With r2SCAN, we obtain for Ti2NbC3 in Pnma, #62 a volume per atom of 10.5 Å³/atom.
Calculations on Ca3Ga(BO3)3 in R-3 with r2SCAN yield a volume per atom of 10.5 Å³/atom.